Computed values

compound; space group; theory; result
Pd5Pt2Au5; C2/m, No. 12; DFT-r2SCAN; "interband imaginary permittivity ε″ at 0.5 eV 72; interband imaginary permittivity ε″ at 0.75 eV 53; interband imaginary permittivity ε″ at 1 eV 38; interband imaginary permittivity ε″ at 1.25 eV 29; interband imaginary permittivity ε″ at 1.5 eV 24; interband imaginary permittivity ε″ at 2 eV 17"
Ca8MgRh2; C2/m, No. 12; DFT-r2SCAN; "interband imaginary permittivity ε″ at 0.5 eV 80; interband imaginary permittivity ε″ at 0.75 eV 37; interband imaginary permittivity ε″ at 1 eV 30; interband imaginary permittivity ε″ at 1.25 eV 20; interband imaginary permittivity ε″ at 1.5 eV 13; interband imaginary permittivity ε″ at 2 eV 9.5"
Nb8RhSi2Sb4; I-42m, No. 121; DFT-r2SCAN; "interband imaginary permittivity ε″ at 0.5 eV 56; interband imaginary permittivity ε″ at 0.75 eV 37; interband imaginary permittivity ε″ at 1 eV 37; interband imaginary permittivity ε″ at 1.25 eV 31; interband imaginary permittivity ε″ at 1.5 eV 31; interband imaginary permittivity ε″ at 2 eV 24"
K2PdVSe4; Fddd; r2SCAN+rVV10; "interband imaginary permittivity ε″ at 0.5 eV 11; interband imaginary permittivity ε″ at 0.75 eV 5.6; interband imaginary permittivity ε″ at 1 eV 2.0; interband imaginary permittivity ε″ at 1.25 eV 2.8; interband imaginary permittivity ε″ at 1.5 eV 3.6; interband imaginary permittivity ε″ at 2 eV 6.5"
Ca4Sn2N; I4_1/amd, No. 141; DFT-r2SCAN; "interband imaginary permittivity ε″ at 0.5 eV 32; interband imaginary permittivity ε″ at 0.75 eV 16; interband imaginary permittivity ε″ at 1 eV 10; interband imaginary permittivity ε″ at 1.25 eV 4.9; interband imaginary permittivity ε″ at 1.5 eV 5.5; interband imaginary permittivity ε″ at 2 eV 16"
PdPt3Zn; P21/m; DFT-r2SCAN; "interband imaginary permittivity ε″ at 3 eV 13; interband imaginary permittivity ε″ at 5 eV 5.9"
BaAu4As2; C2/m, No. 12; r2SCAN+rVV10; "interband imaginary permittivity ε″ at 3 eV 12; interband imaginary permittivity ε″ at 5 eV 6.9"
Mg6Pd; Cmcm, No. 63; DFT-r2SCAN; "interband imaginary permittivity ε″ at 3 eV 4.4; interband imaginary permittivity ε″ at 5 eV 1.7"
TiPdPt; Pnma; DFT-r2SCAN; "interband imaginary permittivity ε″ at 0.5 eV 59; interband imaginary permittivity ε″ at 0.75 eV 41; interband imaginary permittivity ε″ at 1 eV 40; interband imaginary permittivity ε″ at 1.25 eV 36; interband imaginary permittivity ε″ at 1.5 eV 31; interband imaginary permittivity ε″ at 2 eV 27"
MgGaAl4; Cmmm, No. 65; DFT-r2SCAN; "interband imaginary permittivity ε″ at 3 eV 7.5; interband imaginary permittivity ε″ at 5 eV 1.4"
Sc3Ru2RhSn3; P-62m, No. 189; DFT-r2SCAN; "interband imaginary permittivity ε″ at 0.5 eV 71; interband imaginary permittivity ε″ at 0.75 eV 19; interband imaginary permittivity ε″ at 1 eV 18; interband imaginary permittivity ε″ at 1.25 eV 16; interband imaginary permittivity ε″ at 1.5 eV 14; interband imaginary permittivity ε″ at 2 eV 19"
NbCuSi; I4/mmm, No. 139; DFT-r2SCAN; "interband imaginary permittivity ε″ at 3 eV 17; interband imaginary permittivity ε″ at 5 eV 9.8"
ScZrZn4; F-43m, No. 216; DFT-r2SCAN; "interband imaginary permittivity ε″ at 0.5 eV 66; interband imaginary permittivity ε″ at 0.75 eV 58; interband imaginary permittivity ε″ at 1 eV 43; interband imaginary permittivity ε″ at 1.25 eV 35; interband imaginary permittivity ε″ at 1.5 eV 30; interband imaginary permittivity ε″ at 2 eV 14"
MgPt2Sn2; Pmmn; DFT-r2SCAN; "interband imaginary permittivity ε″ at 0.5 eV 39; interband imaginary permittivity ε″ at 0.75 eV 30; interband imaginary permittivity ε″ at 1 eV 30; interband imaginary permittivity ε″ at 1.25 eV 26; interband imaginary permittivity ε″ at 1.5 eV 25; interband imaginary permittivity ε″ at 2 eV 18"
Pd5Au6In; Cmmm; DFT-r2SCAN; "interband imaginary permittivity ε″ at 3 eV 11; interband imaginary permittivity ε″ at 5 eV 5.1"
YAgZn10; Pmmm, No. 47; DFT-r2SCAN; "interband imaginary permittivity ε″ at 3 eV 17; interband imaginary permittivity ε″ at 5 eV 4.9"